According to ωB97M-V//ωB97X-D3(BJ), the unimolecular gas-phase decomposition of the rearranged NiHF monocation to NiF⁺ + H (remark: not checked against measurements) has a dissociation energy at 0 K of 4.05 eV.
According to ωB97M-V//ωB97X-D3(BJ), the gas-phase dissociation TaOCl3⁻ → TaCl3 + O⁻ (remark: not checked against measurements; a ground state's spin is unsure; spin-contaminated) has a dissociation energy at 0 K of 8.12 eV.
According to ωB97M-V//ωB97X-D3(BJ), the gas-phase dissociation GeCl3(OtBu)⁺ → GeCl3⁺ + OtBu (remark: not checked against measurements; the ion is at best metastable) has a dissociation energy at 0 K of 2.49 eV.
According to ωB97M-V//ωB97X-D3(BJ), the gas-phase dissociation APTES⁺ → CH3CH2OSi(CH2CH2CH2)(OCH2CH3)2 + NH2⁺ (parent molecule: (3-aminopropyl)triethoxysilane) (remark: not checked against measurements) has a dissociation energy at 0 K of 6.90 eV.
According to ωB97M-V//ωB97X-D3(BJ), the gas-phase dissociation InCl2(NMe2)⁻ → InCl(NMe2)⁻ + Cl (remark: not checked against measurements) has a dissociation energy at 0 K of 3.02 eV.
At the ωB97M-V//ωB97X-D3(BJ) level, the reaction TaCl4(NC4H8)⁺(g) → TaCl3(NC4H8)(g) + Cl⁺(g) (ligand: pyrrolidino) (remark: not checked against measurements) shows a dissociation energy at 0 K of 8.48 eV.
At the ωB97M-V//ωB97X-D3(BJ) level, the gas-phase dissociation MnCp(NH2)⁺ → MnCp + NH2⁺ (remark: not checked against measurements) shows a dissociation energy at 0 K of 7.20 eV.
At the ωB97M-V//ωB97X-D3(BJ) level, the splitting of a free, rearranged RuHCl3⁺ ion into neutral RuCl3 and a singly charged hydrogen cation (remark: not checked against measurements; a ground state's spin is unsure) shows a dissociation energy at 0 K of 6.47 eV.
According to ωB97M-V//ωB97X-D3(BJ), Ta(GeH3)Cl4⁻(g) → Ta(GeH3)Cl3(g) + Cl⁻(g) (remark: not checked against measurements) has a dissociation energy at 0 K of 2.75 eV.
According to ωB97M-V//ωB97X-D3(BJ), the gas-phase dissociation GeMe3(OCH2CF3)⁺ → GeMe2(OCH2CF3) + CH3⁺ (remark: not checked against measurements) has a dissociation energy at 0 K of 3.92 eV.
At the ωB97M-V//ωB97X-D3(BJ) level, the reaction NiCl2(AsH3)⁺(g) → NiCl(AsH3)(g) + Cl⁺(g) (remark: not checked against measurements; the double hybrid and the other functionals disagree) shows a dissociation energy at 0 K of 6.65 eV.
According to ωB97M-V//ωB97X-D3(BJ), the gas-phase dissociation Si(tBu)Cl2⁻ → Si(tBu)Cl⁻ + Cl (remark: not checked against measurements) has a dissociation energy at 0 K of 4.80 eV.
According to ωB97M-V//ωB97X-D3(BJ), GaBrI⁻(g) → GaBr(g) + I⁻(g) (remark: not checked against measurements) has a dissociation energy at 0 K of 1.08 eV.
According to ωB97M-V//ωB97X-D3(BJ), the gas-phase dissociation GeH2(tBu)⁻ → GeH(tBu) + H⁻ (remark: not checked against measurements) has a dissociation energy at 0 K of 3.19 eV.
At the ωB97M-V//ωB97X-D3(BJ) level, the gas-phase dissociation GeMe(OH)3⁺ → Ge(OH)3 + CH3⁺ (remark: not checked against measurements) shows a dissociation energy at 0 K of 3.03 eV.
According to ωB97M-V//ωB97X-D3(BJ), the gas-phase dissociation AlCl(OH)2⁺ → AlCl(OH) + OH⁺ (remark: not checked against measurements) has a dissociation energy at 0 K of 7.39 eV.
According to ωB97M-V//ωB97X-D3(BJ), AsFCl2⁻(g) → AsFCl(g) + Cl⁻(g) (remark: not checked against measurements) has a dissociation energy at 0 K of 1.34 eV.
At the ωB97M-V//ωB97X-D3(BJ) level, the gas-phase dissociation MoO2(Me-amd)⁺ → MoO(Me-amd)⁺ + O (Me-amd: N,N'-dimethylacetamidinato) (remark: not checked against measurements) shows a dissociation energy at 0 K of 5.58 eV.
At the ωB97M-V//ωB97X-D3(BJ) level, the gas-phase dissociation iPrNH2⁺ → CH3CH(CH2)NH2 + H⁺ (parent molecule: isopropylamine) (remark: not checked against measurements) shows a dissociation energy at 0 K of 9.16 eV.
According to ωB97M-V//ωB97X-D3(BJ), the dissociation of CH2(SiCl3)2⁻ into SiCl3CHSiCl3⁻ and H in the gas phase (parent molecule: bis(trichlorosilyl)methane) (remark: not checked against measurements) has a dissociation energy at 0 K of 1.43 eV.
According to ωB97M-V//ωB97X-D3(BJ), the gas-phase dissociation Hf(NEt2)⁺ → Hf + NEt2⁺ (rearranged) (remark: not checked against measurements; an atom's spin-orbit lowering may be too small) has a dissociation energy at 0 K of 3.16 eV.
At the ωB97M-V//ωB97X-D3(BJ) level, the gas-phase dissociation Rh(EtCp)(C2H4)2⁻ → Rh(C2H4)2 + EtCp⁻ (remark: not checked against measurements; the ion is at best metastable) shows a dissociation energy at 0 K of 1.56 eV.
At the ωB97M-V//ωB97X-D3(BJ) level, the gas-phase dissociation WO2(OiPr)2⁻ → WO(OiPr)2 + O⁻ (remark: not checked against measurements) shows a dissociation energy at 0 K of 6.27 eV.
At the ωB97M-V//ωB97X-D3(BJ) level, the reaction MoOBr2⁺(g) → MoBr2(g) + O⁺(g) (remark: not checked against measurements) shows a dissociation energy at 0 K of 11.14 eV.
At the ωB97M-V//ωB97X-D3(BJ) level, SiF(NH3)⁻(g, loosely bound complex) → SiF⁻(g) + NH3(g) (remark: not checked against measurements) shows a dissociation energy at 0 K of 0.22 eV.
According to ωB97M-V//ωB97X-D3(BJ), the gas-phase dissociation Ni(CO)2(NMe3)⁺ → Ni(CO)2 + NMe3⁺ (remark: not checked against measurements; the double hybrid and the other functionals disagree) has a dissociation energy at 0 K of 2.54 eV.
According to ωB97M-V//ωB97X-D3(BJ), the gas-phase dissociation nacnac⁻ → CH3NC(CH3)CHC(CH3)NCH2 + H⁻ (parent molecule: the neutral radical of the N,N'-dimethyl-2,4-pentanediiminato ligand) (remark: not checked against measurements) has a dissociation energy at 0 K of 3.00 eV.
At the ωB97M-V//ωB97X-D3(BJ) level, the gas-phase dissociation MoMeF⁻ → MoF⁻ + CH3 (remark: not checked against measurements; a ground state's spin is unsure) shows a dissociation energy at 0 K of 2.49 eV.
According to ωB97M-V//ωB97X-D3(BJ), the gas-phase dissociation iPrNH2⁺ → NHiPr + H⁺ (parent molecule: isopropylamine) (remark: not checked against measurements) has a dissociation energy at 0 K of 9.06 eV.
At the ωB97M-V//ωB97X-D3(BJ) level, TiHF3⁻(g) → TiF3(g) + H⁻(g) (remark: not checked against measurements) shows a dissociation energy at 0 K of 3.24 eV.
According to ωB97M-V//ωB97X-D3(BJ), the gas-phase dissociation GeMe(vinyl)⁻ → GeMe⁻ + C2H3 (remark: not checked against measurements) has a dissociation energy at 0 K of 3.17 eV.
According to ωB97M-V//ωB97X-D3(BJ), the reaction AlH2F⁺(g) → AlHF⁺(g) + H(g) (remark: not checked against measurements) has a dissociation energy at 0 K of 0.23 eV.